Calculated properties

gaseous PtCCl2O in the saturated vapor over solid Pt2(CO)2Cl4, molecular crystal, space group P42/m, 2 formula units per primitive cell by r²SCAN-D4//rev-vdW-DF2 (remark: the same calculation in rev-vdW-DF2 missed its lab check on differences between like compounds; melting and decomposition are ignored; this method overstates metal-organics' vapor pressures, on average over tenfold) => mole fraction (at the temperature where the vapor pressure is 1 Torr) 5.5e-17
gaseous Ce2(OtBu)8 in the saturated vapor over solid Ce2(OtBu)8, molecular crystal, space group P21/c, 2 formula units per primitive cell by rev-vdW-DF2 (remark: this method missed its lab check on differences between like compounds; melting and decomposition are ignored; this method overstates metal-organics' vapor pressures, on average over tenfold; a very soft mode may overstate the entropy and pressure; this functional's sublimation energies depend on the pseudopotentials) => mole fraction (at the temperature where the vapor pressure is 1 Torr) 3.1e-05